DFT results

MgAl2S2Se2 (R-3m)
functional: PBE+D3(BJ)
m_e*: 0.21 m0

monoclinic TiGe3O8 (C2/m), (010) in-plane biaxial strain of +2%, no out-of-plane cell relaxation
functional: DFT (PBE)
m_e*: 1.18 m0

monoclinic ZnCdSe2 (Cm), -0.8% (001) biaxial strain
functional: Stillinger-Weber (force field)
average volume per atom: 24.9 Å^3/atom

zinc blende gallium(III) antimonide, -1.5% (111) biaxial strain
functional: DFT (PBE)
lowest zone-centre optic mode frequency (negative when imaginary): 214.7 cm^-1

trigonal PtMoS4 (P-3m1)
functional: PBE+D3(BJ)
average volume per atom: 17.5 Å^3/atom

trigonal Al6Cu2Pt (P-3m1)
functional: r2SCAN meta-GGA
electronic DOS in a window of about ±0.2 eV centered on the Fermi energy: 0.290 states/eV per atom

monoclinic AlTaO4 (aluminum orthotantalate) (Cm), Cm ordering, 50% unlike pairs
functional: DFT (PBE)
remark: doubtful: it includes the strain energy of another functional's geometry
ΔE relative to the Cmc21 configuration: -25.98 meV per atom

hexagonal Ru6LaLuSi4 (P6/mmm), external pressure of 3 GPa
functional: revTPSS
electronic DOS in a window of about ±0.4 eV centered on the Fermi energy: 0.794 states/eV per atom

trigonal Si2CGe (P3m1), +0.5% (0001) biaxial strain
functional: DFT (PBEsol)
average volume per atom: 15.0 Å^3/atom

tetragonal PbSnS2 (P4/mmm)
functional: revPBE
average volume per atom: 26.9 Å^3/atom

L21 SnMnNi2
functional: DFT (PBEsol)
electronic DOS in a window of about ±0.2 eV centered on the Fermi energy: 0.639 states/eV per atom
mean magnitude of the group velocity on the Fermi surface: 4.523 10⁵ m/s
degree of spin polarisation around E_F: -27.93 %
largest atomic spin magnetic moment: 3.447 Bohr magnetons

HfZrS4 (P-3m1), -2.4% uniaxial strain along [1-100]
functional: PBE+D3(BJ)
hole conductivity effective mass (directional harmonic mean): 0.569 m0
energy relative to the unstrained structure: 5.501 meV per atom
uniaxial stress (+ tensile, − compressive): -3.322 GPa